Calculated properties

According to optB88-vdW//rev-vdW-DF2, the reaction Cu(dmap)2* → Cu(CH3N(CH3)CH2C(CH3)O)(dmap)* + H* on Al-terminated θ-CuAl2(001) precovered with 1.6 dmap per nm² (1.83 nm² cell, dmap: 1-dimethylamino-2-propoxide) (remark: the same calculation in rev-vdW-DF2 missed its lab check on clean surfaces' barriers; the layer rearranges into a higher form than its reference, and a lower one may exist) has an activation barrier from the adsorbed reactant of 1.30 eV and an energy of the transition state relative to the gas-phase reactant of -2.63 eV.
According to ωB97M-V/C-PCM//B3LYP-D4, the reaction Si(OH)3-SiH2OH + HF2⁻ (Si-Si cleavage, aqueous, Si cluster model) (associative pathway, 3 additional explicit waters, etchant concentration 1 mol/L) (remark: this method missed its lab check; the change with temperature is unreliable) has a log10 of the Eyring rate per bond in s⁻¹ (80 °C, 1 mol/L of etchant) of 2.7.
According to harmonic transition-state theory on optB88-vdW//rev-vdW-DF2, the reaction SiH2Cl2* → SiH2Cl* + Cl* on Ni/Si-terminated NiSi(111) precovered with 1.9 acac per nm² (1.54 nm² cell, acac: acetylacetonate) (remark: the same calculation in rev-vdW-DF2 missed its lab check on clean surfaces' barriers) has a log10 of the forward rate constant in s⁻¹ (200 °C) of 10.8, a log10 of the forward rate constant in s⁻¹ (300 °C) of 11.0, a log10 of the forward rate constant in s⁻¹ (400 °C) of 11.2, a log10 of the backward rate constant in s⁻¹ (300 °C, per site at unit coverages) of 1.9 and a log10 of the reaction probability per collision from the gas (300 °C, if the layer doesn't block it) of -1.5.
According to CCSD(T)//ωB97X-D3(BJ), gaseous WOI (name: iodooxotungsten) (remark: not checked against measurements; a ground state's spin is unsure) has an adiabatic electron affinity of 1.93 eV.
According to ωB97M-V/SMD//B3LYP-D4, TS2 (Si–O bond cleavage, SiO2 model cluster Si(OSiH3)3-OH, aqueous HF + H3O⁺ etchant) (3 further explicit waters, etchant at 1 mol/L, its parts already together, associative path; at this point: H transfer) has a Si-O Wiberg bond order (bond to the leaving group) of 0.56, an intrinsic atomic orbital charge on the central Si of 1.92 e and an intrinsic atomic orbital charge on the leaving O of -0.73 e.
At the DFT (r2SCAN) level, a H interstitial in tantalum(III) nitride (TaN) [P-6m2, no. 187] (energetically preferred site, H with 3 Ta and 6 N neighbors) (remark: rough, from a coarse k-mesh) shows a relaxation volume of 2.3 Å³.
According to rev-vdW-DF2, loss of one Cl atom from adsorbed SiCl4 to the surface, forming SiCl3* and Cl*, on Si-terminated TaSi2(10-12) has a Si-Cl distance in the transition state (breaking bond) of 2.17 Å, a magnitude of the transition state's imaginary frequency (rigid slab) of 91 cm-1, a net Bader charge on the adsorbate in the transition state of -0.25 e and a zero-point correction to the forward barrier of -0.02 eV.
At the r2SCAN on HSE06 geometries level, interstitial Ge in diamond cubic Si [Fd-3m] (charge +1, spin 1/2, about C3v symmetry, nucleus: Si with 4 Si at 2.38 to 2.40 Å and 1 Ge at 2.71 Å, 2.71 Å from the atom with the most spin) (remark: this charge is never the stable one; probably depends on the cell's size) shows a net spin on the atom (in its Voronoi cell) of 0.022 electrons.
At the DFT (r2SCAN) level, AlN, layered hexagonal, buckling suppressed by constraint, B dopant on 4.17% of cation sites (0 GPa, Al46B2N48 quasirandom supercell, single configuration) (remark: not checked against measurements) shows a lattice constant a of 3.250 Å and a lattice constant c of 4.207 Å.
At the r2SCAN with semicore states level, an O atom (bonded to 2 In and 1 Ga at 1.89 to 2.16 Å) in amorphous In-Ga oxide (In:Ga = 2:1) (defect-free, quenched sample 2) (remark: such values missed their lab check; a learned potential made the glass) shows a quadrupole coupling C_Q of ¹⁷O of 4.96 MHz.
At the PBE0-D3(BJ)//ωB97X-D3(BJ) level, the gas-phase ion-pair formation e⁻ + GaH2(SMe) → GaH2⁺ + SMe⁻ + e⁻ (remark: not checked against measurements) shows a thermochemical threshold energy at 0 K of 8.83 eV.
At the transition-state theory on r2SCAN+rVV10 level, the reaction N-H* + Ru(EtCp)2 → N-Ru(EtCp)* + EtCpH (Ru(EtCp)2 = bis(ethylcyclopentadienyl)ruthenium) at a full inhibitor layer of methanesulfonic acid (bound by MeSO3H + NH2* → CH3SO3* + NH3; 3.4 per nm²), less one molecule per cell, on a-Si3N4 with an areal density of 4.3 per nm² for NH2 and 4.3 per nm² for NH (in-plane cell area 1.16 nm², pressure of the gas 10 Pa) (remark: not checked against measurements; a spectator ligand has slipped on or left its metal; an unconfirmed saddle; its edge-sharing tetrahedra may be unusually reactive; one patch of a glass that a learned potential made; the separated products may be too high; the slab has a lower form; with estimated vibrations) shows a log10 of the net rate per site in s⁻¹, ignoring competing reactions (150 °C) of -30.7, a log10 of the net rate per site in s⁻¹, ignoring competing reactions (250 °C) of -25.1 and a log10 of the net rate per site in s⁻¹, ignoring competing reactions (350 °C) of -21.3.
At the r2SCAN-D4//ωB97X-D3(BJ) level, gaseous TaCl(NH2) (name: amidochlorotantalum) (remark: a ground state's spin is unsure) shows an electronic energy of the quartet relative to the doublet of -0.06 eV.
According to r2SCAN ΔSCF on r2SCAN+rVV10 geometries, a C atom (in C2H3O2; bonded to 2 O and C) of reacted acetic acid (split into C2H3O2 (on Hf) and H (on O)) on amorphous HfO2 with 6.7 F atoms/nm² (0.84 nm⁻² coverage) (remark: its lab check passed, but had no case like this; one small patch, and a learned potential made the glass; the surface is metastable, as it has a lower form; other products may be lower; less sure, as electrons probably drifted into a level that the hole pulls down) has a core-level C 1s binding energy (from the vacuum level of the adsorbate-free surface, calibrated to one measured line) of 294.72 eV.
At the LC-ωPBE-D3(BJ)/SMD//B3LYP-D4 with no outer waters level, the aqueous equilibrium [VO(OH)3] + H3PO4 + H2O ⇌ [VO2(H2PO4)(H2O)3] (ligand, in any protonation state: phosphate) (remark: not checked against measurements, and ωB97M-V/SMD's mean absolute error on binding constants is 8.1 log units) shows a log10 of the equilibrium constant at 25 °C of -4.0.
According to ωB97M-V//ωB97X-D3(BJ), gaseous Ga(Me-amd) (name: (N,N'-dimethylacetamidinato)gallium) (remark: not checked against measurements; the ion is at best metastable; a dipole-bound anion wouldn't show in this basis) has an adiabatic electron affinity (the anion is rearranged) of -0.27 eV.